Q: What does r²SCAN give for interstitial H in amorphous InGaZnO4 (cooled at 270 K/ps) (charge -1, as a hydroxyl whose O is bonded to Ga at 1.96 Å, Ga at 1.99 Å, with the next O 1.72 Å from H) (remark: a learned potential made the glass; this method's wavenumbers just missed their lab check)?
A: The harmonic ν(O-H) is 3364 1/cm, the d_O-H is 0.982 angstrom and the Bader atomic charge of H is 0.62 e.